Simulation summary

## ZrTeFI (space group R3m)
r²SCAN+rVV10+SOC results
hole effective mass (harmonic mean over directions): 0.865 mₑ

## ordered In0.5Ga0.5Cl3 (space group C2)
HSE06+D3 results
theoretical E_g^dir: 5.277 eV
Hill-averaged shear modulus G_H: 7.44 GPa
VRH-averaged elastic modulus E: 19.21 GPa
Poisson's ratio (Voigt–Reuss–Hill average): 0.291

## RbNaIrF6 (space group P312)
r2SCAN results
lowest q = 0 optical phonon frequency ν_opt (minus sign if imaginary): 47.20 cm^-1

## B5P2As2Sb (space group R3m)
GFN1-xTB (tight binding) results
incompressibility: 151 GPa